* BaInF6 (P2/c, monoclinic): HSE highest F on-site moment magnitude within atom-centered spheres 0.47 μB
* La<sub>3</sub>ZrN<sub>4</sub> (Cmmm, orthorhombic): r²SCAN ε″ (interband, 3 eV) 4.4, ε″ (interband, 5 eV) 5.8
* AgBi<sub>2</sub>Se<sub>4</sub> (C2/m, monoclinic): r2SCAN+rVV10 second-order elastic constant C<sub>44</sub> 16.6 GPa, second-order elastic constant C<sub>55</sub> 13.4 GPa, second-order elastic constant C<sub>66</sub> 5.0 GPa, second-order elastic constant C<sub>15</sub> -6.3 GPa, second-order elastic constant C<sub>25</sub> -5.7 GPa, second-order elastic constant C<sub>35</sub> -11.2 GPa
* K2PuSnS4 (P2/m): r2SCAN+rVV10 unsigned on-site spin magnetic moment (Pu, w/ SOC) 4.00 μB
* C<sub>11</sub>H<sub>15</sub>N<sub>3</sub>O<sub>5</sub> (P2<sub>1</sub>, monoclinic): r2SCAN+rVV10 ΔE<sub>f</sub> -0.3 eV per atom
* Fe<sub>3</sub>O<sub>4</sub>F<sub>2</sub> (C2/m, monoclinic): r2SCAN+U ΔE<sub>f</sub> -1.8 eV per atom
* NaTl<sub>3</sub>Mo<sub>2</sub>O<sub>8</sub> (P-3m1, trigonal): r²SCAN principal component of the electric field gradient at the sodium site -0.75 ×10²¹ V/m², electric field gradient asymmetry η at the sodium nucleus 0.00, abs(C<sub>Q</sub>) for Na 1.90 MHz, maximum sodium nuclear quadrupole resonance (NQR) frequency 0.949 MHz, principal component of the electric field gradient at the molybdenum site -1.32 ×10²¹ V/m², electric field gradient asymmetry η at the molybdenum nucleus 0.00
* C<sub>2</sub>H<sub>10</sub>MoN<sub>2</sub>O<sub>10</sub>S<sub>2</sub> (C2/c, monoclinic): HSE calculated minimum direct band gap 4.37 eV, calculated fundamental gap including spin–orbit effects 4.36 eV